DFT results

* BaSrNI (R3m): GGA-PBE volume per atom 30.0 Å^3/atom